First-principles data

We ran r2SCAN on a Si vacancy with added H near the interface of Si2N2O on Si(001) (3.5 Å into the Si from interface 1) (remark: one site in one model; a nearby site is lower; a lower state of another sort isn't counted; a broken-symmetry spin state; not checked against measurements) and found that its binding energy (positive if bound) relative to interstitial H 8.4 Å into the Si (Fermi level at the CBM of Si) is 2.36 eV.